Simulation summary

Q: What does r2SCAN give for a Zn atom (bonded to 4 O; 3.13 Å from the defect) at an O vacancy (charge 0; the missing O was bonded to 3 In; nearest metals In at 1.7 Å, In at 1.9 Å, In at 2.0 Å, Zn at 3.1 Å and Zn at 3.4 Å) in InGaZnO4 (amorphous, low density, 4.75 g/cm³) (remark: not checked against measurements; a learned potential made the glass; with the core hole its sign may differ)?
A: The initial-state Zn 1s core-level shift (CLS) from the mean Zn binding energy in the defect-free film is 0.18 eV and the initial-state chemical shift of the Zn 1s XPS binding energy from the same atom's defect-free value is 0.03 eV.

Task: estimate the r2SCAN result for a Zn atom (with a share of the trapped electrons; neighbours O at 1.99, 2.01 and 2.05 Å; nearest metal Zn at 2.64 Å; 1.55 Å from the defect) at an O vacancy (charge 0; the missing O was bonded to 1 In and 3 Zn; nearest metals Zn at 1.5 Å, Zn at 1.7 Å, Zn at 1.7 Å, Zn at 2.7 Å and In at 3.0 Å) in amorphous In-Zn oxide (In:Zn = 1:1) (remark: not checked against measurements; a learned potential made the glass; it may ionize in a larger cell; includes a lasting rearrangement of the glass; with the core hole its sign may differ).
Answer: initial-state Zn 1s core-level shift (CLS) from the mean Zn binding energy in the defect-free film 0.86 eV and initial-state chemical shift of the Zn 1s XPS binding energy from the same atom's defect-free value 0.74 eV